Simulation summary

formula & theory & binding energy per molecule [kJ/mol] & relative many-body contribution to the interaction energy [%] & greatest H-F bond lengthening [pm] \\
\hline
(HF)3(H2S)(NH2F) & PySCF (PBE-D3) & 37.1 & 37.1 & 20.0 \\